Sc<sub>2</sub>PtAl<sub>4</sub>Ge<sub>2</sub> [I4/mmm] by SevenNet-0 (machine-learned potential) → mean atomic volume 18 Å^3/atom